First-principles data

crystal, space group, system, method, remark, result
IrGa₂, Immm, -, r²SCAN, -, density ρ 12.85 g cm⁻³; mean distance to the closest neighbouring atom 2.620 angstrom; length of lattice vector a 2.964 angstrom; unit-cell parameter b 3.639 angstrom; lattice parameter c 7.947 angstrom; average of the 12 shortest interatomic distances from the Ga site 2.735 angstrom
Hf₂Ti₂O, P4/mmm, "ε_[110] = -1%, uniaxial", HSE06, without LO-TO splitting, maximum zone-center phonon frequency (no LO-TO splitting) 474 cm^-1
Hg₆S₃Se₂Te, P31m, constrained to the Cd₆S₃Se₂Te lattice, M06-2X, -, calculated smallest direct gap 2.419 eV
ordered Al₀.₅In₀.₅SiS₃, Cm, "ε_[100] = -1.2%, uniaxial", rVV10, -, calculated smallest direct gap 1.579 eV